- CaSnGeO$_5$ (C2/c, no. 15): HSE calculated band gap 4.53 eV
- HfTi2N (Cmmm): r²SCAN shear modulus 102 GPa, Young's modulus 252 GPa